Simulation summary

- tetragonal Sr2MnSnO6 (No. 87), +2.4% biaxial strain in the (001) plane, other dimensions held: WC magnetic moment per atom 0.30 Bohr magnetons per atom
- rhombohedral CaRhF6 (No. 148): r²SCAN magnetic moment per atom 0.12 Bohr magnetons per atom
- tetragonal CoNi2 (No. 139), -0.5% biaxial strain in the (001) plane: optB88-vdW magnetic moment per atom 0.97 Bohr magnetons per atom
- trigonal MnNi3Ga2 (No. 164): HSEsol magnetic moment per atom 0.96 Bohr magnetons per atom
- rhombohedral Ir3Ni (No. 166): r²SCAN magnetic moment per atom 0.19 Bohr magnetons per atom
- trigonal EuMn2Sb2 (No. 156): HSE06 magnetic moment per atom 1.40 Bohr magnetons per atom
- cubic MnPd2Cu (No. 225): PBEsol magnetic moment per atom 1.12 Bohr magnetons per atom
- Co3Cu (P4/mmm): vdW-DF magnetic moment per atom 1.20 Bohr magnetons per atom